α-PtO2 [P-3m1]
functional: r²SCAN+rVV10
electron effective mass: 0.86 electron masses